Task: estimate the PW91 result for NaLiV2Se4 in P2/m (+1.5% uniaxial strain along [001]).
Answer: computed bandgap 0.00 eV

Task: estimate the PBE+D3 result for GeSiO₄ in P321 (-1% (0001) biaxial strain).
Answer: computed bandgap 4.01 eV

Q: What does PBE give for Al₂ScGa₃N₆ in P31m?
A: The computed bandgap is 2.79 eV.

Task: estimate the GW (G0W0 from PBEsol) result for zinc-blende CdS in F-43m.
Answer: computed bandgap 1.82 eV
When it is measured, the band gap is 2.42 eV (sphalerite, 298 K).